Calculated properties

DFT (r2SCAN) predicts that V_Au^{×} in cubic AuInZr in F-43m, #216 has a change of the net moment by a vacancy of 0.00 μB.